[r²SCAN+rVV10] bare Ru(0001), reaction AlMe2(OiPr) → AlMe(OiPr)* + Me* (AlMe2(OiPr) = isopropoxodimethylaluminium) at a full inhibitor layer of butanethiol (bound by BuSH → C4H9S* + ½ H2; 5.7 per nm²), less one molecule per cell,, 1.57 nm² cell: reacting Al-C distance at the transition state = 2.62 angstrom, reacting Al-Ru distance at the transition state = 2.44 angstrom, reacting C-Ru distance at the transition state = 2.17 angstrom